First-principles data

* the aqueous cleavage of the Si-Si bond of SiF-Si at a corner of a ten-atom cage cut from silicon and capped with H, as on a (111) face (a cluster model of silicon) by water, 3 further explicit waters, in pure water, an alternative to the lowest path found, associative path: r2SCAN-D4/SMD//B3LYP-D4 (remark: this method missed its lab check; rough, as a constrained structure stands in for a saddle) effective activation Gibbs energy at 25 °C (maximum rise above the lowest preceding minimum, reactants included) 107.4 kJ/mol
* Si-Si bond cleavage in SiH2(SiH3)-SiH3 (a cluster model of silicon) by HF in aqueous solution, 3 additional explicit H₂O, etchant at 1 mol L⁻¹, alternative pathway (associative) rather than the lowest found: ωB97M-V/C-PCM//B3LYP-D4 (remark: this method missed its lab check) effective activation Gibbs energy at 25 °C (maximum rise above the lowest preceding minimum, reactants included) 120.6 kJ/mol
* the aqueous cleavage of the Si-O bond of SiF-O at a corner of the cage Si4O6, whose other corners bear H (a cluster model of SiO2) by HF, 3 further explicit waters, etchant at 1 mol/L, an alternative to the lowest path found, associative path: ωB97M-V/C-PCM//B3LYP-D4 (remark: this method missed its lab check; rough, as a constrained structure stands in for a saddle) effective activation Gibbs energy at 25 °C (maximum rise above the lowest preceding minimum, reactants included) 47.6 kJ/mol
* NH3-promoted aqueous-phase hydrolysis of the Si-O linkage in the Si(OSiH3)2(OH)-OSiH3 cluster representing SiO2, extra explicit waters: 3, etchant: 1 M, mechanism: associative: r2SCAN-D4/SMD//B3LYP-D4 (remark: this method missed its lab check) effective activation Gibbs energy at 25 °C (maximum rise above the lowest preceding minimum, reactants included) 48.8 kJ/mol, common logarithm of the transition-state theory (TST) rate per bond per second in 1 molar etchant at 25 °C 4.2